DFT results

* amorphous InGaZnO4 of low density (5.24 g/cm³), O atom (neighbours Zn at 1.91 Å (which has 4 O), Zn at 1.97 Å (4 O), In at 2.11 Å (6 O)), defect-free, quenched sample 3: HSE06 ΔSCF on r2SCAN geometries (remark: not checked against measurements; a learned potential made the glass) E_B(O 1s) − ⟨E_B(O 1s, defect-free film)⟩ -0.81 eV